First-principles data

Formula; Space group; Case; Method; Result
beta-Ti3Au; Pm-3n; Mo substituting for Au, 25% Mo; PBEsol+DMFT; "largest lasting moment of a d shell in the paramagnet 0.221 μB; largest instantaneous moment of a d shell 1.781 μB"
CoPd2Al3; P4/mmm; (110) slab, 8.2 Å thick layer; PBEsol+DMFT; "largest lasting moment of a d shell in the paramagnet 0.589 μB; largest instantaneous moment of a d shell 1.433 μB; mass enhancement of the quasiparticles 1.621"
CrFeNi6; P4/mmm; neutral Cr-on-Ni antisite (next to 4 Cr and 8 Ni), 32-atom cell; PBEsol+DMFT; "largest lasting moment of a d shell in the paramagnet 2.525 μB; largest instantaneous moment of a d shell 2.960 μB"
Pt3Ni7; Pmm2; -; PBEsol+DMFT; "largest lasting moment of a d shell in the paramagnet 0.390 μB; largest instantaneous moment of a d shell 1.063 μB; mass enhancement of the quasiparticles 2.144"